First-principles data

3C-CSi, boron at the carbon position complexed with an interstitial hydrogen atom, 3C polytype, charge +1, spin 1/2, about C2v symmetry, nucleus: C with 4 Si at 1.88 to 1.90 Å, 3.1 Å from the atom with the most spin, mean of 2 alike; hybrid DFT (HSE06) (remark: probably depends on the cell's size); principal ¹³C hyperfine value (smallest in size) 1.02 MHz; principal ¹³C hyperfine value (middle in size) 1.11 MHz; principal ¹³C hyperfine value (largest in size) 26.0 MHz; core-polarization part of the isotropic ¹³C hyperfine coupling -9.40 MHz